Computed values

Q: What does r2SCAN+U give for CaV3O7 (Pnma)?
A: The phonon free energy F$_{ph}$(50 K) is 75 meV/atom, the phonon free energy F$_{ph}$(100 K) is 73 meV/atom, the phonon free energy F$_{ph}$(200 K) is 65 meV/atom, the phonon free energy F$_{ph}$(298 K) is 50 meV/atom, the phonon free energy F$_{ph}$(600 K) is -30 meV/atom and the phonon free energy F$_{ph}$(1000 K) is -190 meV/atom.

Q: What does r2SCAN+rVV10 give for Ag2HgSiTe2Se2 (Fmm2) (remark: has imaginary modes; may be too low, without LO-TO splitting)?
A: The highest phonon frequency ω$_{max}$ is 402 cm^-1.

Task: estimate the r2SCAN+rVV10 result for Zn$_2$In$_2$S$_5$ (R3m, No. 160) (at T = 300 K).
Answer: frequency at 50% cumulative lattice thermal conductivity 45 cm^-1 and frequency at 90% cumulative lattice thermal conductivity 104 cm^-1

Q: What does HSE06 + SOC give for negative charge carriers (e⁻) in Cu$_2$GeO$_3$ (Imm2, No. 44)?
A: The Seebeck coefficient at 900 K and a carrier concentration of 1e+18 cm⁻³ is -527 μV K⁻¹, the Seebeck coefficient at 900 K and a carrier concentration of 1e+19 cm⁻³ is -332 μV K⁻¹ and the Seebeck coefficient at 900 K and a carrier concentration of 1e+20 cm⁻³ is -152 μV K⁻¹.

Q: What does r2SCAN+rVV10 give for BaSrMgSe$_3$ (Pnma, No. 62) (at T = 600 K)?
A: The phonon thermal conductivity in the a direction inside one 100 nm grain is 0.77 W/(m K), the intragrain lattice thermal conductivity along b for a grain size of 100 nm is 1.0 W/(m K) and the lattice contribution to the thermal conductivity along c within one grain of size 100 nm is 0.63 W/(m K).

Task: estimate the DFT-r2SCAN result for Ca2Ga2GeO7 (P21).
Answer: ΔE$_f$ -2.5 eV atom⁻¹

Q: What does DFT-r2SCAN give for Sr$_3$BN$_3$ (P4/mmm, No. 123)?
A: The ⟨ħω_LO⟩ is 48 meV.

Task: estimate the HSE06 + SOC result for CdZnGe$_2$As$_4$ (I-4, No. 82).
Answer: undoped conductivity σ divided by scattering time τ at 600 K 0.0034 ×10¹⁸ per Ω m s and undoped conductivity σ divided by scattering time τ at 900 K 0.059 ×10¹⁸ per Ω m s

Task: estimate the r2SCAN+U and HSE06 result for Na4FeO3 (Cc).
Answer: electronic part of the relative permittivity (ε$_{el}$) 2.98, ε$_{ion}$ 4.84, refractive index 1.73, birefringence magnitude 0.084, R (below E$_g$) 0.071 and α$_e$ 11.2 Å³ per formula unit

Task: estimate the r2SCAN + SOC result for electrons in Cs3AuGe4 (Pmmn) (remark: The undoped crystal's own electrons and holes change the coefficient by 10 μV/K or more up to 10¹⁸ per cm³ at 900 K, and the second set's often at heavier doping and lower temperature too. Those values hang on the gap, and on giving electrons and holes the same relaxation time. r2SCAN usually makes a gap too narrow. HSE06 gives these bands a gap of 1.24 eV).
Answer: peak τ-scaled power factor σS²/τ at room temperature 7.7 ×10¹⁰ W/(m K² s), peak τ-scaled power factor σS²/τ at 600 K 17 ×10¹⁰ W/(m K² s) and peak τ-scaled power factor σS²/τ at 900 K 27 ×10¹⁰ W/(m K² s)

Task: estimate the DFT-r2SCAN result for Y3Mg7Ru (P63/mmc).
Answer: electron–phonon mass-enhancement parameter λ 0.27, relative contribution of the three lowest phonon branches to λ 11 %, superconducting T$_c$ 0.00 K, superconducting critical temperature T$_c$ (anisotropic calculation) 0.00 K, phonon-enhanced Sommerfeld coefficient 16 mJ/(K² mol of formula units) and total density of states at E$_F$ (spin up + spin down) 0.50 per eV per atom

Q: What does r2SCAN+rVV10 give for Ba$_2$P$_2$Se$_6$ (P2$_1$/c, No. 14)?
A: The single-axis rms displacement u$_{rms}$ (Ba, 0 K) is 0.044 angstrom, the single-axis rms displacement u$_{rms}$ (P, 0 K) is 0.047 angstrom and the single-axis rms displacement u$_{rms}$ (Se, 0 K) is 0.048 angstrom.